yttrium bismuth tantalum oxide YBi2TaO8 (Cmmm) by DFT-HSE06 => theoretical band gap E_g 0.00 eV
LaAlBr (R-3m) by r2SCAN+rVV10 => theoretical band gap E_g 0.00 eV
barium magnesium sulfide Ba2MgS3 (Pnma) by DFT-HSE06 => theoretical band gap E_g 3.23 eV
delafossite CuCoO2 by DFT-HSE06 => theoretical band gap E_g 2.43 eV